Simulation summary

Calculations on AlGa$_3$Se$_2$S$_2$ (Cm, No. 8) with rev-vdW-DF2 yield a theoretical band gap E$_g$ of 1.3 eV.
With HSE, we obtain for the (11$\bar{2}$0) surface of NbTaHf (P3m1, No. 156) (7.0 Å film) a theoretical band gap E$_g$ of 0.0 eV.